crystal; symmetry; case; functional; density of electronic states g(E) within roughly 0.2 eV on either side of the Fermi level [states/eV per atom]
Cu3Ge; I4/mmm; (100) surface plane, film thickness 3.7 Å; DFT-PBEsol; 0.372